First-principles data

Calculations on the band of the O-H stretch of OH bonded to Hf (mixed with the O-H stretch of OH bonded to Hf and In; one mode per cell) at the reacting site after the step Hf-O-H* + InMe3 → Hf-O-InMe2* + CH4 (earlier: HfCl4 binds at O-H and loses Cl as HCl, then H2O replaces the grafted group's Cl with OH, releasing HCl (three times)) on α-cristobalite SiO2(101) with a single-silanol density of 4.9 nm⁻² (1.6 nm² cell) with rev-vdW-DF2 (remark: the product may have lower forms) yield an avg. bond length (stretching bonds) of 0.969 Å.